clean Ru(0001) surface, surface Ru atom (bonded to 9 Ru, and to C of the adsorbate; level with the adsorbate-free surface's top heavy atom; one of 3 alike) beside the adsorbed product of the step InMe3 → InMe2* + Me*, surface coverage 0.99 nm⁻²; r2SCAN+rVV10 (remark: the product may have lower forms); length of the shortest ruthenium–ruthenium bond: 2.59 Å; maximum Ru–Ru bond length: 2.73 Å; length of the Ru-C bond to the adsorbed species: 2.28 Å